Computed values

Crystal, Symmetry, Case, Theory, Calculated band gap [eV]
C₇H₇NO₃S, "P1̄, No. 2", at p = 4 GPa, SCAN0, 3.57